{"compound": "tetragonal ordered Hf0.75Zr0.25C", "space_group": "P4/mmm", "system": "Ta incorporated on the Hf sublattice (Ta_Hf) (site 1 of 2), 1 in every 12 substituted", "method": "r²SCAN", "energy of substitution [eV]": 0.39}